DFT results

Within DFT (r2SCAN), YScTaNbO8 [P2] (+3% uniaxial strain along [100]) is found to have a total energy per atom referenced to zero strain of 6.170 meV/atom and a uniaxial stress (tension positive) of 5.763 GPa.